Q: What does r2SCAN+rVV10 give for Ba1 Te2 Tl2 in #164?
A: The shear elastic modulus is 8 GPa and the Young's modulus of elasticity is 22 GPa.

Task: estimate the HSE06 result for diamond-cubic Ge in Fd-3m.
Answer: minimum direct CB1–CB2 splitting near the CBM (HSE06, up to 5 eV) 2.21 eV